Simulation summary

1. trigonal Zn$_5$CdO$_6$ [P3m1], P = 16 GPa: WC theoretical direct band gap 0.209 eV
2. rhombohedral ZnCdSeTe [R3m]: GW (G₀W₀@PBE) theoretical direct band gap 1.522 eV
3. monoclinic Al$_4$Ga$_4$P$_3$As$_5$ [Pm]: DFT-r2SCAN hole effective mass m$_h$* harmonically averaged over directions 0.276 m_e
4. monoclinic BiSbAs$_2$O$_8$ [Pm], +1% strain applied along the [001] axis: rVV10 strain-induced change in total energy 0.201 meV/atom, σ (uniaxial, tension positive) 0.485 GPa
5. monoclinic Al$_3$ScN$_4$ [Cm], Cm atomic arrangement with 42% mixed pairs: PET-OMAD-S (machine-learned potential) V/N 11.3 A^3/atom
6. rhombohedral LiSbOSe [R3m]: vdW-DF-C09 frequency of the lowest Γ-point optical mode (negative values denote imaginary frequencies) -88.76 1/cm
7. W2MoNbS8 [P3m1]: rev-vdW-DF2 theoretical band-gap energy 0.00 eV
8. orthorhombic GaIn$_3$P$_3$Sb [Pmm2]: PET-MAD-S 1.6 (machine-learned potential) frequency of the lowest Γ-point optical mode (negative values denote imaginary frequencies) 49.72 1/cm
9. FeBr2, sheet, on the lattice of FeCl2: WC theoretical band-gap energy 0.00 eV
10. γ′-Ni3Al [Pm-3m], at 16 GPa: DFT-PBE V/N 10.6 A^3/atom
11. tetragonal WGeSi [I4mm]: vdW-DF-cx theoretical band-gap energy 0.00 eV
12. rhombohedral Zn$_7$MgO$_8$ [R3m]: DFT-PBEsol theoretical band-gap energy 0.69 eV
13. trigonal Al$_4$Se$_3$S [P3m1]: PET-MAD-S 1.6+D3(BJ) (machine-learned potential) elastic constant C$_{44}$ 11.64 GPa
14. tetragonal Al$_2$NiRh [P4/mmm]: AM05 density of states within about 0.2 eV of the Fermi energy 0.419 states/eV per atom, average band velocity magnitude at E$_F$ 4.781 10⁵ m/s
15. tetragonal GaAl$_2$As$_3$ [I$\bar{4}$m2], (110) biaxial strain, ε$_∥$ = +3%, ε$_⊥$ = 0: GFN1-xTB (tight binding) (remark: without LO-TO splitting) highest phonon wavenumber at q = 0 (without LO–TO splitting) 327 1/cm
16. TiSi4C5 [R3m], at 4 GPa: GFN1-xTB (tight binding) effective mass of electrons 2.20 m_e